- wurtzite GaN with 4.17% Ca and 4.17% Ge on the cation sublattice, unstressed, disorder represented by a single Ga₄₄Ca₂Ge₂N₄₈ quasirandom cell: PBEsol (remark: not checked against measurements) lattice constant a 3.203 Å, lattice constant c 5.210 Å
- VN [P-6m2], Cl migration by the interstitial mechanism, at rest Cl takes a site of N and pushes that atom out, at the highest saddle for diffusion along [001], Cl next to 2 N and 3 V, host N displaced off the lattice sites: r²SCAN shortest Cl-N distance 1.77 Å, shortest Cl-V distance 2.03 Å, distance of Cl from the nearest ideal N site (a vacated one) 0.52 Å
- amorphous In-Ga oxide (In:Ga = 1:2), O atom (bonded to 4 In; 3.37 Å from the defect) at an O vacancy holding one H (charge -1; as H on metal; the missing O was bonded to 2 Ga; nearest metals Ga at 1.4 Å, Ga at 1.7 Å, Ga at 2.6 Å, In at 2.9 Å and In at 3.5 Å): r²SCAN (remark: not checked against measurements; a learned potential made the glass; metals trap two of the electrons, and in HSE06 such forms are almost never as stable as charge +1; without the cell's charged background, about 0.2 eV higher per unit of positive charge; with the core hole its sign may differ) initial-state O 1s binding-energy shift (relative to its element's mean in the defect-free film) -0.01 eV, initial-state O 1s binding-energy shift (relative to the same atom without the defect) -0.11 eV
- the reaction Ti(CH3CH(CH3)O)3* → TiO(CH3CH(CH3)O)2* + CH3CHCH3* on N/Ti-terminated TiN(100): rev-vdW-DF2 (remark: this method puts whole depositions too far uphill) reaction energy (each species adsorbed separately) -0.62 eV